Calculated properties

Q: What does GGA-PBEsol give for ordered Ba₀.₅Sr₀.₅WO₃ (Fm3̄m, cubic)?
A: The calculated band gap is 0.00 eV.

Q: What does HSE06@PBE give for YInSi2O7 (C2) (-2% uniaxial strain along [001])?
A: The calculated minimum direct energy gap is 5.227 eV.

Q: What does r²SCAN give for ordered PbSe₀.₅Te₀.₅ (P4mm, tetragonal) (uniaxially strained by +1% along [001], zero transverse strain) (remark: without LO-TO splitting)?
A: The highest-frequency Γ mode without LO–TO splitting is 110 cm⁻¹.

Q: What does PET-MAD-S 1.6 (machine-learned potential) give for ordered Sn₀.₇₅Ge₀.₂₅O₂ (I4̄2m, tetragonal) (under biaxial strain of -2.4% in the (001) plane)?
A: The atomic volume is 10.6 Å³/atom.

Q: What does GGA-PBE give for RbScTa₂O₆ (I4̄2m, tetragonal)?
A: The DOS within ~0.2 eV of E_F is 0.632 states/eV per atom.

Q: What does MS2 give for NbAsP (Cm, monoclinic) (-2.25% strain applied along the [010] axis)?
A: The DOS within ~0.4 eV of E_F is 0.134 states/eV per atom.

Q: What does HSEsol give for m-hafnium oxide?
A: The calculated band gap is 5.54 eV.
Experimentally, it has a band gap of 5.8 eV (monoclinic).

Task: estimate the LDA (VWN) result for AlBN₂ (P6̄m2, hexagonal).
Answer: CBM effective mass 0.81 m₀

Task: estimate the GGA-PBEsol result for ordered ZnSe₀.₅Te₀.₅ (P3m1, trigonal) (ε_biax = +3% in the (0001) plane, all other strains zero).
Answer: strain energy 16.11 meV per atom and avg. in-plane stress (+ = tension) 3.503 GPa

Task: estimate the r²SCAN result for BaPbTi₂O₆ (P4/mmm, tetragonal) (lattice fixed to that of SrPbTi₂O₆) (remark: doubtful).
Answer: directionally averaged hole effective mass (harmonic mean) 0.833 m₀

Q: What does rev-vdW-DF2 give for SiMoN₂Cl₄ (Amm2, orthorhombic)?
A: The atomic volume is 25.2 Å³/atom.

Q: What does LDA give for diamond cubic silicon (Fd3̄m, cubic)?
A: The bulk modulus B_0 is 97 GPa.
In the lab, it shows a bulk modulus of 98 GPa (diamond).